r2SCAN run on CaHAsO4 [P1, #1] finished: cell volume per atom = 12.1 Å^3/atom